Computed values

At the r2SCANh+SOC level, In4AlAsP4 in R3m shows a calculated min. direct gap of 1.325 eV.